DFT results

[MACE-MPA-0 (machine-learned potential)] LiInO2 in R-3m, No. 166: incompressibility = 94 GPa